Calculated properties

[rev-vdW-DF2] solid Co(C15H23Si2)2 (C15H23Si2 has SMILES C[Si](C)(C)c1cc([Si](C)(C)C)[c-]2ccccc12), molecular solid, P21/c, 4 f.u. per primitive cell: average length of the Co–C bonds = 2.125 Å, shortest nonbonded H...H distance between molecules = 2.13 Å, closest approach of carbon and hydrogen atoms in different molecules = 2.79 Å, shortest nonbonded C...C distance between molecules = 3.49 Å